Simulation summary

near-interface N_C in SiO₂/4H-SiC (polar faces), interface 1: SiO₂ on Si-face 4H-SiC(0001), depth in SiC: 1.5 Å, nearest neighbors of site: 4 Si
functional: HSE06
remark: one site in one model; one charge is only metastable; this method missed its lab check
vertical level above valence band of 4H-SiC (charge -1 to 0): 2.38 eV
relaxation energy after the vertical transition (charge -1 to 0): 1.05 eV
mass-weighted displacement ΔQ between the charge states (0/-1): 2.7 amu^½ Å